Simulation summary

| Crystal | Symmetry | System | Functional | Remark | Result |
|---|---|---|---|---|---|
| TaWS2Se2 | P3m1 | +2.4% uniaxial strain along [1-100] | PBE+D3(BJ) | - | total energy per atom referenced to zero strain 5.986 meV atom⁻¹; uniaxial stress (+ tensile, − compressive) 4.216 GPa |
| InAl3O6 | R3 | +3% biaxial strain in the (11-20) plane | PBEsol | - | total energy per atom referenced to zero strain 19.16 meV atom⁻¹; average in-plane normal stress (+ tensile, − compressive) 10.59 GPa |
| Ba2ZrTiO6 | P4/mmm | biaxially strained by -2% in the (110) plane | rigid-ion Morse (force field) | - | total energy per atom referenced to zero strain 11.07 meV atom⁻¹; average in-plane normal stress (+ tensile, − compressive) -6.714 GPa |
| ZrTaCN | P4/mmm | uniaxially strained by +1.6% along [001] | SevenNet-l3i5 (machine-learned potential) | - | total energy per atom referenced to zero strain 3.958 meV atom⁻¹; uniaxial stress (+ tensile, − compressive) 6.558 GPa |
| BaFCl | P4/nmm | -1.5% equibiaxial strain in (100), other strain components zero | PBEsol | doubtful | total energy per atom referenced to zero strain 4.371 meV atom⁻¹ |
| KLaTi2O6 | Amm2 | +1% biaxial strain in the (001) plane | PBEsol | - | total energy per atom referenced to zero strain 2.560 meV atom⁻¹; average in-plane normal stress (+ tensile, − compressive) 3.684 GPa |
| ordered Cd0.5Hg0.5S | R3m | uniaxial ε_[11-20] = +1%, ε_⊥ = 0 | PET-MAD-S 1.6 (machine-learned potential) | - | total energy per atom referenced to zero strain 0.720 meV atom⁻¹; uniaxial stress (+ tensile, − compressive) 0.841 GPa |
| Sr2ZrRuO6 | I4/m | +1.6% uniaxial strain along [001] | MACE-MPA-0 (machine-learned potential) | - | total energy per atom referenced to zero strain 2.368 meV atom⁻¹; uniaxial stress (+ tensile, − compressive) 3.477 GPa |